First-principles data

Q: What does WC give for Na3BaSr2AsSb2 (space group Amm2, orthorhombic) (remark: doubtful: it includes the strain energy of another functional's geometry)?
A: The ΔE_mix vs. P-62m Na3Ba3AsSb2 and P-62m Na3Sr3AsSb2 is 1.399 meV/atom.